First-principles data

## 4H-SiC (P63mc), Cu on C's site, 4H polytype, quasi-cubic (k) C site, charge +3, Cu relaxed off the site
PBEsol (partly with r2SCAN force constants) + T-matrix results
remark: not checked against measurements; the defect's scattering is probably a little low; a weak resonance can come from the cell's size; from a small supercell, whose images affect the defect strongly
resonance frequency for phonon scattering: 2.9 THz